Simulation summary

According to HSE, trigonal RbPdTeO6 [P312, trigonal] has a sizes of the largest moments within atomic spheres (Pd) of 0.27 μB and a sizes of the largest moments within atomic spheres (O) of 0.24 μB.